{"formula": "amorphous InGaZnO4 of low density (5.53 g/cm³)", "case": "O atom (bonded to 1 In, 1 Ga and 1 Zn; 3.63 Å from the defect) at an O vacancy holding one H (charge -1; as H on metal; the missing O was bonded to 1 In, 1 Ga and 2 Zn; nearest metals Zn at 1.9 Å, Ga at 1.9 Å, In at 2.3 Å, Zn at 2.4 Å and Ga at 3.5 Å)", "xc": "LAK on r²SCAN geometries", "remark": "such values missed their lab check; a learned potential made the glass; it may ionize in a larger cell; metals trap two of the electrons, and in HSE06 such forms are almost never as stable as charge +1", "C_Q (e²qQ/h) of ¹⁷O [MHz]": 3.78}